DFT results

Formula	Symmetry	System	Theory	Remark	Result
alpha-quartz germanium(IV) oxide	-	vacancy–H complex (V_Ge–H_i), charge 0, spin 1/2, about C1 symmetry, nucleus: Ge with 4 O at 1.73 to 1.78 Å, 1.78 Å from the atom with the most spin	hybrid DFT (HSE06)	-	⁷³Ge NQCC (eQV_zz/h) -9.39 MHz; asymmetry parameter η 0.05; integrated spin magnetization in the atom's Voronoi volume -0.007 electrons; net s-electron spin within the atom's projector augmented-wave sphere -0.007 electrons; p contribution to the site's PAW-sphere spin magnetisation -0.014 electrons; d-orbital spin population in the atom's PAW sphere 0.007 electrons
diamond (carbon)	-	Ge–O complex (Ge_C–O_C), charge -1, spin 1/2, about C1 symmetry, nucleus: Ge with 1 O at 1.71 Å and 4 C at 1.81 to 2.24 Å, part of the defect, 2.57 Å from the atom with the most spin	PBEsol on HSE06 geometries	-	⁷³Ge NQCC (eQV_zz/h) -38.1 MHz; integrated spin magnetization in the atom's Voronoi volume 0.006 electrons
wurtzite aluminium nitride	P63mc, #186	Ge–Zr complex (Ge_Al–Zr_Al), charge +1, spin 1/2, about Cs symmetry, nucleus: Ge with 4 N at 1.85 to 1.89 Å, part of the defect, 3.35 Å from the atom with the most spin	hybrid DFT (HSE06)	this charge is never the stable one	⁷³Ge NQCC (eQV_zz/h) 12.2 MHz; asymmetry parameter η 0.46; integrated spin magnetization in the atom's Voronoi volume 0.022 electrons; net s-electron spin within the atom's projector augmented-wave sphere 0.011 electrons; p contribution to the site's PAW-sphere spin magnetisation 0.009 electrons; d-orbital spin population in the atom's PAW sphere 0.001 electrons